First-principles data

Calculations on KSrNb2O6 [P4/mmm] with r²SCAN yield a root-mean-square band velocity at EF of 6.25 10⁵ m/s, an a-axis plasma energy ħω_p of 3.79 eV, a b-axis plasma frequency of 3.79 eV and a plasma frequency along the c axis of 3.89 eV.

Calculations on Y3SnN [Pm-3m] with r²SCAN yield a root-mean-square band velocity at EF of 5.22 10⁵ m/s, an a-axis plasma energy ħω_p of 4.17 eV, a b-axis plasma frequency of 4.17 eV and a plasma frequency along the c axis of 4.17 eV.

With r²SCAN, we obtain for Ca2Pd3Al [R-3m] a root-mean-square band velocity at EF of 5.93 10⁵ m/s, an a-axis plasma energy ħω_p of 3.85 eV, a b-axis plasma frequency of 3.85 eV and a plasma frequency along the c axis of 5.42 eV.

Calculations on ScFeGe [P-62m] with r²SCAN yield a root-mean-square band velocity at EF of 1.06 10⁵ m/s, an a-axis plasma energy ħω_p of 0.51 eV, a b-axis plasma frequency of 0.51 eV and a plasma frequency along the c axis of 0.76 eV.

With r²SCAN, we obtain for TiPt2Cu [I4/mmm] a root-mean-square band velocity at EF of 5.45 10⁵ m/s, an a-axis plasma energy ħω_p of 3.98 eV, a b-axis plasma frequency of 3.98 eV and a plasma frequency along the c axis of 6.21 eV.

With r²SCAN, we obtain for Ti6Si2B [P-62m] a root-mean-square band velocity at EF of 3.18 10⁵ m/s, an a-axis plasma energy ħω_p of 1.86 eV, a b-axis plasma frequency of 1.86 eV and a plasma frequency along the c axis of 4.46 eV.

Calculations on SrAgGe [P-6m2] with r²SCAN yield a root-mean-square band velocity at EF of 7.08 10⁵ m/s, an a-axis plasma energy ħω_p of 3.66 eV, a b-axis plasma frequency of 3.66 eV and a plasma frequency along the c axis of 5.61 eV.

With r²SCAN, we obtain for ZrOsSi [Pnma] a root-mean-square band velocity at EF of 2.21 10⁵ m/s, an a-axis plasma energy ħω_p of 0.79 eV, a b-axis plasma frequency of 0.81 eV and a plasma frequency along the c axis of 1.16 eV.

Calculations on Zr2TiN [Immm] with r²SCAN yield a root-mean-square band velocity at EF of 3.73 10⁵ m/s, an a-axis plasma energy ħω_p of 4.56 eV, a b-axis plasma frequency of 2.72 eV and a plasma frequency along the c axis of 2.99 eV.

With r²SCAN, we obtain for CuAu3 [Pm-3m] a root-mean-square band velocity at EF of 11.51 10⁵ m/s, an a-axis plasma energy ħω_p of 7.85 eV, a b-axis plasma frequency of 7.85 eV and a plasma frequency along the c axis of 7.85 eV.

With r²SCAN, we obtain for OsGe2 (osmium digermanide) [C2/m] a root-mean-square band velocity at EF of 2.00 10⁵ m/s, an a-axis plasma energy ħω_p of 0.74 eV, a b-axis plasma frequency of 0.64 eV and a plasma frequency along the c axis of 1.06 eV.

Calculations on W2Si [Fddd] with r²SCAN yield a root-mean-square band velocity at EF of 3.95 10⁵ m/s, an a-axis plasma energy ħω_p of 3.19 eV, a b-axis plasma frequency of 3.95 eV and a plasma frequency along the c axis of 2.72 eV.